Calculated properties

crystal  space group  system  functional  remark  result
In$_2$GaF$_5$ (indium gallium fluoride)  C2/c  Sn$_\text{In}$  r2SCAN+rVV10 with HSE06 band edges  further charges may be stable  zero phonon line (hole capture at charge 0) 2.01 eV; relaxation energy (hole capture at charge 0) 1.14 eV; mean phonon energy (hole capture at charge 0) 19 meV; lower bound on the Huang Rhys factor (hole capture at charge 0) 60.9; classical barrier to nonradiative capture (hole capture at charge 0) 0.17 eV; emission peak if radiative (hole capture at charge 0) 0.87 eV
InGa$_3$N$_4$ (indium gallium nitride)  P3m1  N$_\text{In}$  r2SCAN with HSE06 band edges  -  zero phonon line (hole capture at charge 0) 1.30 eV; relaxation energy (hole capture at charge 0) 0.27 eV; mean phonon energy (hole capture at charge 0) 57 meV; lower bound on the Huang Rhys factor (hole capture at charge 0) 4.8; classical barrier to nonradiative capture (hole capture at charge 0) 0.96 eV; emission peak if radiative (hole capture at charge 0) 1.03 eV
LiSr$_2$CN$_2$Br$_3$  Fd-3m  Br$_\text{i}$  r2SCAN with HSE06 band edges  -  zero phonon line (electron capture at charge 0) 4.00 eV; relaxation energy (electron capture at charge 0) 1.29 eV; emission peak if radiative (electron capture at charge 0) 2.71 eV; emission width at 300 K (electron capture at charge 0) 0.63 eV
Sr$_2$GeO$_4$  Fddd  As$_\text{Ge}$  r2SCAN with HSE06 band edges  -  zero phonon line (hole capture at charge -1) 3.96 eV; relaxation energy (hole capture at charge -1) 1.38 eV; mean phonon energy (hole capture at charge -1) 56 meV; lower bound on the Huang Rhys factor (hole capture at charge -1) 24.6; classical barrier to nonradiative capture (hole capture at charge -1) 1.21 eV; emission peak if radiative (hole capture at charge -1) 2.58 eV
AgInGeTe4  I-4, #82  substitutional Pr on the Ag site  r2SCAN+rVV10 with HSE06 band edges  further charges may be stable  zero phonon line (hole capture at charge +1) 0.74 eV; relaxation energy (hole capture at charge +1) 0.32 eV; mean phonon energy (hole capture at charge +1) 11 meV; lower bound on the Huang Rhys factor (hole capture at charge +1) 30.7; classical barrier to nonradiative capture (hole capture at charge +1) 0.14 eV; emission peak if radiative (hole capture at charge +1) 0.42 eV
MgZnSe$_2$ (magnesium zinc selenide)  Pmn2$_1$  N$_\text{Se}$, at (0, 0.87, 0.24), Wyckoff 2a  r2SCAN+rVV10 with HSE06 band edges  further charges may be stable  zero phonon line (electron capture at charge 0) 2.51 eV; relaxation energy (electron capture at charge 0) 0.67 eV; mean phonon energy (electron capture at charge 0) 18 meV; lower bound on the Huang Rhys factor (electron capture at charge 0) 36.2; classical barrier to nonradiative capture (electron capture at charge 0) 1.26 eV; emission peak if radiative (electron capture at charge 0) 1.84 eV
marcasite-type FeSe$_2$  -  P$_\text{Se}$  r2SCAN with HSE06 band edges  further charges may be stable  zero phonon line (electron capture at charge 0) 0.86 eV; relaxation energy (electron capture at charge 0) 0.30 eV; mean phonon energy (electron capture at charge 0) 31 meV; lower bound on the Huang Rhys factor (electron capture at charge 0) 9.6; classical barrier to nonradiative capture (electron capture at charge 0) 0.27 eV; emission peak if radiative (electron capture at charge 0) 0.56 eV
Zn2TeSe  P3m1  V on Zn's site, site 1b at 1/3 2/3 0.47  r2SCAN+rVV10 with HSE06 band edges  -  zero phonon line (electron capture at charge +1) 0.82 eV; relaxation energy (electron capture at charge +1) 0.27 eV; mean phonon energy (electron capture at charge +1) 17 meV; lower bound on the Huang Rhys factor (electron capture at charge +1) 15.8; classical barrier to nonradiative capture (electron capture at charge +1) 0.28 eV; emission peak if radiative (electron capture at charge +1) 0.55 eV